DFT results

AlN, vacancy-yttrium pair (Vac_Al–Y_Al), charge -2, spin 1/2, about Cs symmetry, nucleus: Al with 5 N at 1.86 to 2.23 Å, 1.86 Å from the atom with the most spin
functional: PBEsol on HSE06 geometries
remark: the isotropic part lacks core polarization
isotropic ²⁷Al hyperfine coupling a: -26.3 MHz
axial ²⁷Al hyperfine coupling b (A∥ = a + 2b): 0.55 MHz

α-Al2O3, vacancy-zinc pair (Vac_O–Zn_Al), charge 0, spin 1/2, about C1 symmetry, nucleus: Al with 5 O at 1.80 to 1.96 Å, 3.33 Å from the atom with the most spin
functional: HSE06
remark: the isotropic part lacks core polarization
isotropic ²⁷Al hyperfine coupling a: 30.9 MHz
axial ²⁷Al hyperfine coupling b (A∥ = a + 2b): 5.99 MHz